Computed values

According to r2SCAN, tetragonal CeRu2Si2 (001) in I4/mmm, No. 139 (Si-terminated, with 2 Ru beneath and, on the other side, Ce-terminated, with Si beneath) has an average surface energy of 1.54 J m-2 and an average isotropic surface stress (positive = tensile) of 0.3 N/m.
At the r2SCAN+rVV10 level, tetragonal ordered ZnTe0.5Se0.5 (110) in I-42d, No. 122 (Zn-terminated, with TeSe beneath) shows an isotropic part of the surface stress tensor (positive for tension) of 0.4 N/m.
According to HSE06, monoclinic protactinium pentachloride (110) in C2/c, No. 15 (Cl-terminated, with Cl and Cl beneath, from the bulk band edges) has an ionization potential of 8.86 eV.
According to r2SCAN, monoclinic calcium strontium orthosilicate (010) in P21/m, No. 11 (O-terminated, with SrCaSiO2 beneath) has a shift of the outer O atoms toward the vacuum, relative to the slab midplane of -0.25 Å.
At the r2SCAN level, a random mixed crystal of Sr0.3Ba2.7V2O8 in R-3m, No. 166 shows an E_mix of 3.1 meV atom⁻¹, a symmetric Margules parameter W of 0.147 eV per shared site, a crystal density of 5.10 g/cc and an excess volume over the linear Vegard interpolation between end members of 0.1 %.
According to r2SCAN with HSE06 band edges, the H_i defect in tetragonal ordered Mg0.75Zn0.25O in P4/mmm, No. 123 (at the chemical potential limit most favorable to the defect) (remark: further charges may be stable) has a formation energy (EF = Eg/2) of 2.11 eV.
At the r2SCAN level, the neutral Va_Y defect in tetragonal YPt5Al2 in I4/mmm, No. 139 (Y-rich) shows a ΔM_tot of 0.0 μB.
According to r2SCAN+rVV10, tetragonal copper tungsten selenide in P-42m, No. 111 has a depth of the monolayer valence band maximum below the vacuum level of 5.40 eV, a monolayer electron affinity χ of 3.95 eV, a monolayer thickness excluding van der Waals radii of 2.82 Å, a layer strain upon isolation from the bulk of 0.0 %, an interlayer distance in the bulk crystal of 5.51 Å and a shortest interlayer contact of 3.80 Å.